Computed values

bare GaN (10-10) substrate, surface Ga atom (bonded to 3 N, and to Cl of the adsorbate; level with the adsorbate-free surface's top heavy atom; one of 2 alike) beside intact adsorbed HfCl4, surface coverage 1.01 nm⁻² / r2SCAN+rVV10 / shortest Ga–N bond length 1.83 angstrom / max. Ga-N bond distance 1.95 angstrom / bond length between surface Ga and adsorbate Cl 2.44 angstrom